Computed values

Within PBEsol, Ag2ZnGeS2Se2 [Fmm2] is found to have an E_form of -0.31 eV/atom.